First-principles data

rVV10 gives a neutral O interstitial in TaNb2WSe8 in Pmm2 (24-atom cell, from the pure elements) a formation enthalpy of -1.7 eV.
DFT-PBEsol gives a film, in (001) orientation, of Fe₂Co (~12 Å thick ({110} of the parent cubic lattice), outermost Fe replaced by Mn) (remark: doubtful) a net spin moment of 2.3 μB/atom.
PET-OMat-S (machine-learned potential) gives LaAgGa₂ in #63 a bulk modulus B of 64 GPa.
DFT-PBEsol predicts that the (110) surface of Hf4Zr3Ti in Pmn21 (10.6 Å film) has a WF of 3.7 eV.
DFT-r2SCAN predicts that NbAu₂ in #65 has a Debye temperature from elastic wave velocities of 275.7 K.
r2SCAN+rVV10 gives a 2D slab of MnSnS₄ in #10 (1 layer thick) (remark: doubtful: it includes the strain energy of another functional's geometry) an E_f of -0.6 eV per atom.
MN15-L gives Hf4NbN5 in I4/m a near-Fermi-level density of states (DOS, window half-width ≈ 0.4 eV) of 0.247 states/eV per atom.
DFT-r2SCAN gives a neutral Na vacancy in NaAsS2 in Cc (32-atom cell, from the pure elements) a formation enthalpy of 3.8 eV.
DFT-PBEsol gives the (010) surface of Ag2NiGaF8 in Cmmm (11.1 Å film) a near-Fermi-level density of states (DOS, window half-width ≈ 0.2 eV) of 0.399 states/eV per atom, a spin polarization around the Fermi energy of -11.43 % and a highest spin moment of any atom of 1.242 Bohr magnetons.
DFT-HSE06 predicts that the Ga_B defect in CrB-type WB (1 out of 14) has an energy of substitution of 3.4 eV.
r2SCAN+SOC predicts that the C_N defect in Ti₃TaN in #221 (1 out of 8) has an energy of substitution of 2.3 eV.
DFT-r2SCAN gives the (001) surface of Ti2NbCo3 in Imma (11.7 Å film) an average nearest-neighbour interatomic distance of 2.482 Å, a slab thickness between the outermost nuclei of 10.29 Å and a closest atom–atom distance of 2.376 Å.